{"compound": "SrGe2I6", "space_group": "C2/m", "system": "-1% biaxial strain in the (001) plane", "method": "rev-vdW-DF2", "remark": "doubtful", "hole mass (harmonic mean over directions) [m_e]": 1.014}
{"compound": "Pt5Au3", "space_group": "R-3m", "method": "M06-SX", "remark": "doubtful", "density of states within about 0.2 eV of the Fermi level [states/eV per atom]": 0.386}